Calculated properties

Tl2SeBr6 [#87]
functional: LDA
remark: doubtful: it includes the strain energy of another functional's geometry
heat of formation: -0.8 eV atom⁻¹

NbRhPt3 [Cmcm]
functional: r²SCAN+SOC
remark: doubtful: it includes the strain energy of another functional's geometry
heat of formation: -0.6 eV atom⁻¹

lithium copper aluminum selenide LiCuAl2Se4 [#121]
functional: PBEsol+D3
heat of formation: -0.8 eV atom⁻¹

Ca2Al3GaB4O14 [#146]
functional: SCAN
remark: doubtful: it includes the strain energy of another functional's geometry
heat of formation: -3.0 eV atom⁻¹

SnZn2HgS4 [P-42m]
functional: PET-OMat-S (machine-learned potential)
heat of formation: -0.4 eV atom⁻¹

K3OBr [P4/mbm]
functional: LDA
remark: doubtful: it includes the strain energy of another functional's geometry
heat of formation: -1.6 eV atom⁻¹

vanadium tungsten silicide VW4Si3 [#140]
functional: HSE06
remark: doubtful: it includes the strain energy of another functional's geometry
heat of formation: -0.3 eV atom⁻¹

scandium nickel silicide Sc2Ni2Si [#71]
functional: LDA
remark: doubtful: it includes the strain energy of another functional's geometry
heat of formation: -0.8 eV atom⁻¹